First-principles data

Formula  Symmetry  Case  Theory  Result
AlCuTi  I4mm  on the lattice of NiCuAl  LDA  density of states N(E) averaged over approximately EF ± 0.2 eV 0.649 states/eV per atom; average electron speed at the Fermi level 3.024 10⁵ m/s
NiIr7  C2/m  +2.4% biaxial strain in the (100) plane  PBE  density of states N(E) averaged over approximately EF ± 0.2 eV 1.159 states/eV per atom
MoHfC  P3m1  -  WC  density of states N(E) averaged over approximately EF ± 0.2 eV 0.676 states/eV per atom; average electron speed at the Fermi level 2.205 10⁵ m/s
Pt3SSe5  P3m1  -2% biaxial strain in the (0001) plane  PBE+D3(BJ)  density of states N(E) averaged over approximately EF ± 0.2 eV 0.221 states/eV per atom; strain-induced change in total energy 9.465 meV atom⁻¹; avg. in-plane stress (+ = tension) -3.919 GPa
CoFeMn2V2Ti2  P4mm  -  AM05  density of states N(E) averaged over approximately EF ± 0.2 eV 0.682 states/eV per atom; spin polarisation near the Fermi level 8.20 %; max. atomic spin moment ms 0.187 Bohr magnetons
Al2Zr5C3  R-3m  -  optB88-vdW  density of states N(E) averaged over approximately EF ± 0.2 eV 0.309 states/eV per atom
AsFeO2S  Pmm2  -  rev-vdW-DF2  density of states N(E) averaged over approximately EF ± 0.2 eV 0.408 states/eV per atom; spin polarisation near the Fermi level 28.83 %; max. atomic spin moment ms 2.197 Bohr magnetons
MoPBr  P-6m2  at 6 GPa  LDA  density of states N(E) averaged over approximately EF ± 0.2 eV 0.744 states/eV per atom
Au2LiSb2  I4/mmm  at 0.5 GPa  PBEsol  density of states N(E) averaged over approximately EF ± 0.2 eV 0.290 states/eV per atom
TiNbSiGe  Pmm2  +2% biaxial strain in the (001) plane, other dimensions held  r2SCAN+rVV10  density of states N(E) averaged over approximately EF ± 0.2 eV 0.513 states/eV per atom
C16 Zr2Ni  I4/mcm  +2% biaxial strain in the (001) plane  PBEsol  density of states N(E) averaged over approximately EF ± 0.2 eV 1.167 states/eV per atom
alpha-Sn  -  -0.8% uniaxial strain along [001]  PBE  density of states N(E) averaged over approximately EF ± 0.2 eV 0.085 states/eV per atom
VLaLiAs2  Pmmm  +1.2% biaxial strain in the (100) plane  PBEsol  density of states N(E) averaged over approximately EF ± 0.2 eV 0.641 states/eV per atom; spin polarisation near the Fermi level 24.46 %; max. atomic spin moment ms 1.785 Bohr magnetons; avg. in-plane stress (+ = tension) 1.355 GPa
TaWO5  Amm2  +4.5% biaxial strain in the (100) plane  PBEsol  density of states N(E) averaged over approximately EF ± 0.2 eV 0.358 states/eV per atom; strain-induced change in total energy 77.07 meV atom⁻¹; avg. in-plane stress (+ = tension) 18.02 GPa
GaZn2Ni3  P4/mmm  -  r²SCAN  density of states N(E) averaged over approximately EF ± 0.2 eV 0.490 states/eV per atom
Cu4Ni  R-3m  +2.4% uniaxial strain along [0001], other dimensions held  AM05  density of states N(E) averaged over approximately EF ± 0.2 eV 0.477 states/eV per atom
AlNbN2  P-3m1  +2.4% biaxial strain in the (0001) plane, other dimensions held  r²SCAN  density of states N(E) averaged over approximately EF ± 0.2 eV 0.271 states/eV per atom; average electron speed at the Fermi level 4.457 10⁵ m/s; strain-induced change in total energy 22.82 meV atom⁻¹; avg. in-plane stress (+ = tension) 14.88 GPa
SrBaRu2O6  Fm-3m  at 4 GPa  PBEsol  density of states N(E) averaged over approximately EF ± 0.2 eV 0.599 states/eV per atom; spin polarisation near the Fermi level 10.15 %; max. atomic spin moment ms 0.879 Bohr magnetons
MoW2TaN4  P3m1  -  PBE  density of states N(E) averaged over approximately EF ± 0.2 eV 0.711 states/eV per atom
Co6WTa  P4/mmm  -  LAK  density of states N(E) averaged over approximately EF ± 0.2 eV 0.297 states/eV per atom; spin polarisation near the Fermi level -80.82 %; max. atomic spin moment ms 0.837 Bohr magnetons
In2B2N3P  P3m1  -  LDA  density of states N(E) averaged over approximately EF ± 0.2 eV 0.277 states/eV per atom
Ni2Pd3CoSi3  I-4m2  at 6 GPa  LDA  density of states N(E) averaged over approximately EF ± 0.2 eV 0.643 states/eV per atom
AlCuY  P-62m  -  PBEsol  density of states N(E) averaged over approximately EF ± 0.2 eV 0.540 states/eV per atom
Ta2CSi  R-3m  -  LDA  density of states N(E) averaged over approximately EF ± 0.2 eV 0.645 states/eV per atom; average electron speed at the Fermi level 5.250 10⁵ m/s